Calculated properties

We ran PBEsol on Sn4CuNi2 in No. 166 and found that its bulk modulus is 102 GPa. We ran rMS-RPBEl on Y2SeO6 in No. 121 (remark: doubtful) and found that its hole effective mass (harmonic mean over directions) is 2.294 m_e. When Ba4TeSI2 in No. 65 is calculated with HSE06 (remark: doubtful: it includes the strain energy of another functional's geometry), the total energy with respect to the P2/m-ordered phase is 45.41 meV atom⁻¹. We ran PBEsol on PtPdLa2Ge2N2 in No. 115 (+1.6% [110] uniaxial strain) and found that its average volume per atom is 17 Å^3/atom. When Ti2WS2Te4 in No. 156 is calculated with r²SCAN+D3(BJ), the formation energy per atom is -0.6 eV atom⁻¹. When W2Pb2S5Se3 in P3m1 (at 1.5 GPa) is calculated with r²SCAN+rVV10, the average volume per atom is 21 Å^3/atom. We ran rVV10 on C14H6Mn2O6 in No. 2 (remark: doubtful) and found that its me* is 6.24 m_e. We ran WC on CoNi4La2Si3 in No. 115 and found that its calculated band-gap energy is 0.0 eV.